CsCu3O4 in P4/mmm was studied in r²SCAN, where its net magnetic moment μ equals 0.00 μB per atom.
Cl₆KTi₃ in R-3 was studied in HSE, where its theoretical E_g^dir equals 0.61 eV.